Computed values

formula, symmetry, system, method, result
NaMgAsO4, I-4, at 10 GPa, GGA-PBEsol, static k value 5.2
Pb4CdS3Se2, I4mm, -, r2SCAN+rVV10, conduction-band effective mass 0.20 m₀